ScI3 [R-3], gap: HSE06 by the Bethe-Salpeter equation (on r2SCAN's bands, from HSE06's gap) -> energy of the lowest optically active exciton (with Eg from HSE06) 2.63 eV
Nb2CaO4 [Pbcm, no. 57], gap: HSE06 by the Bethe-Salpeter equation (on r2SCAN's bands, from HSE06's gap) -> energy of the lowest optically active exciton (with Eg from HSE06) 2.24 eV
SrPbBr2F2 [P4mm], gap: HSE06 by the Bethe-Salpeter equation (on r2SCAN's bands, from HSE06's gap) -> energy of the lowest optically active exciton (with Eg from HSE06) 4.01 eV
BaAsS3 [P21/c], gap: HSE06 by the Bethe-Salpeter equation (on r2SCAN's bands, from HSE06's gap) -> energy of the lowest optically active exciton (with Eg from HSE06) 2.64 eV
Cs2(N3)Cl [I4/mmm], gap: HSE06 by the Bethe-Salpeter equation (on r2SCAN's bands, from HSE06's gap) -> energy of the lowest optically active exciton (with Eg from HSE06) 4.72 eV
TiCaO3 [R3c, no. 161], gap: HSE06 by the Bethe-Salpeter equation (on r2SCAN's bands, from HSE06's gap) -> energy of the lowest optically active exciton (with Eg from HSE06) 4.03 eV
KCl3·2H2O [P-1, no. 2], gap: HSE06 by the Bethe-Salpeter equation (on r2SCAN's bands, from HSE06's gap) -> energy of the lowest optically active exciton (with Eg from HSE06) 2.21 eV